Calculated properties

| crystal | space group | system | theory | remark | electron affinity χ [eV] | lab value |
|---|---|---|---|---|---|---|
| S1 Se1 Sn1 | Cm, #8 | 2D sheet, 1-layer-thick film | PBE+D3 | doubtful | 5.36 | - |
| wurtzite AlAs | P63mc | (10-10) surface, 10.4 Å film | LDA | - | 3.89 | AlAs (F-43m): electron affinity 3.5 eV (approximate value) |
| Ag2 Ga1 In1 Se4 | I-4, #82 | (100) surface plane, 9.0 Å thick film | HSE06@PBE | - | 4.80 | - |
| lanthanum orthotantalate | Cmc21, #36 | (010) surface plane, 15.0 Å thick film | PBE | - | 2.79 | - |
| AuLiTe4 | P2/c | (010) surface, 13.1 Å film | PBE | - | 3.66 | - |
| tantalum(IV) carbide | F-43m, #216 | (110) surface plane, 6.7 Å thick film | PW91 | - | 4.10 | - |
| Al2 As3 Ga1 | I-4m2, #119 | (100) surface plane, 4.0 Å thick film | r²SCAN | - | 3.68 | - |
| As1 In2 P1 | R3m, #160 | (11-20) surface plane, 8.5 Å thick film | PBE+D3(BJ) | - | 3.77 | - |
| Al1 In1 O3 | R3c, #161 | (11-20) surface plane, 10.4 Å thick film | RPBE | - | 4.63 | - |
| S1 Se1 Sn2 | Amm2, #38 | 2D sheet, 4-layer | rev-vdW-DF2 | doubtful | 3.64 | - |
| hafnium zirconate | Pmmn, #59 | (100) surface plane, 7.1 Å thick film | PBE0@PBE | - | 1.24 | - |
| Si2Ge2H | - | sheet, with F for the outermost H | HSE06@PBE | - | 6.10 | - |
| germanium(II) selenide | - | 2D sheet | MS2 | - | 3.40 | - |
| Cd1 Te2 Zn1 | P3m1, #156 | (11-20) surface plane, 8.8 Å thick film | PBE0@PBE | - | 3.04 | - |
| As5 Ga2 In3 | Cm, #8 | (11-20) surface plane, 4.2 Å thick film | PBEsol | - | 3.69 | - |
| GaNO4 | I-4 | (100) surface, 6.8 Å film | HSE06@PBE | - | 4.04 | - |
| disilicon dinitride oxide | - | (110)-oriented film, ~14 Å thick, outermost N replaced by Sb | PBEsol+D3 | - | 4.16 | - |
| S3 Sb4 Se3 | Pmc21, #26 | 2D sheet, 1-layer-thick film | PBE+D3(BJ) | doubtful | 4.42 | - |
| Se1 Te1 Zn2 | P3m1, #156 | (11-20) surface plane, 8.2 Å thick film | HSE06@PBE | - | 3.10 | - |
| Cd2 Hg1 S2 Se1 | P3m1, #156 | (11-20) surface plane, 4.3 Å thick film | LDA | - | 4.41 | - |
| Mo1 O6 W1 | Pmc21, #26 | 2D sheet, 1-layer-thick film | LDA | doubtful | 7.95 | - |
| Al1 B1 N2 | Pmc21, #26 | (010) surface plane, 5.0 Å thick film | vdW-DF | - | 4.03 | - |
| B1 rubidium fluoride | - | (001) surface plane, 8.6 Å thick film | PBE | - | 0.87 | - |
| rock-salt LiCl | Fm-3m | (110) surface, 3.6 Å film | PBE | - | 1.79 | - |
| Cd1 Hg1 S1 Se1 | R3m, #160 | (11-20) surface plane, 8.5 Å thick film | PBE+D3 | - | 4.54 | - |
| wurtzite magnesium selenide | P63mc, #186 | (10-10) surface plane, 18.3 Å thick film | HSE06@PBE | - | 3.33 | - |
| aluminium nitride | - | (10-10) surface plane, 8.1 Å thick film | HSE06@PBE | - | 2.78 | AlN (P63mc): electron affinity 1.9 eV |
| rhombohedral elemental bismuth | R-3m, #166 | (11-20) surface plane, 6.8 Å thick film | PBEsol | - | 4.33 | - |
| Cd2 Sb2 Sr1 | P-3m1, #164 | (11-20) surface plane, 7.1 Å thick film | r²SCAN | - | 3.39 | - |
| Cd1 Pb1 Se1 Te1 | P3m1, #156 | (11-20) surface plane, 4.6 Å thick film | PBEsol | - | 3.29 | - |
| Si2 Sn1 | C2/m, #12 | (100) surface plane, film thickness: 12.3 Å, termination: H | HSE06 | - | 3.58 | - |
| tetragonal yttrium oxide fluoride | - | (100) surface plane, 3.8 Å thick film | PBEsol | - | 1.47 | - |